Simulation summary

| formula | space group | functional | remark | net magnetic moment μ [μB per atom] |
|---|---|---|---|---|
| Ba3SrO3 | P4/nmm | r2SCAN | the magnetic order is undecided | 0.0 |